Computed values

* Ba3Mo2O9 [R-3c]: DFT-r2SCAN highest longitudinal-optic (LO) polar mode frequency 843 cm^-1
* monoclinic CoSeO3·H2O [P2_1/c, #14]: r2SCAN+U+rVV10 and HSE06 highest longitudinal-optic (LO) polar mode frequency 3599 cm^-1
* orthorhombic YAsS$_{3}$ [Ama2]: r2SCAN and r2SCAN+rVV10 highest longitudinal-optic (LO) polar mode frequency 374 cm^-1
* Zn4TeSe3 [P-43m]: r2SCAN and r2SCAN+rVV10 highest longitudinal-optic (LO) polar mode frequency 240 cm^-1
* orthorhombic CuAl$_{2}$Si$_{2}$O$_{7}$F$_{2}$ [Pnma]: r2SCAN and HSE06 highest longitudinal-optic (LO) polar mode frequency 1068 cm^-1
* monoclinic K$_{3}$Cr$_{11}$S$_{18}$ [C2/m]: r2SCAN and PBEsol+U highest longitudinal-optic (LO) polar mode frequency 398 cm^-1
* Sr2NCl [R-3m]: DFT-r2SCAN highest longitudinal-optic (LO) polar mode frequency 452 cm^-1
* cubic AlN [F$\bar{4}$3m]: DFT-r2SCAN highest longitudinal-optic (LO) polar mode frequency 911 cm^-1; vs expt.: zone-centre LO phonon 897 cm⁻¹ (zincblende)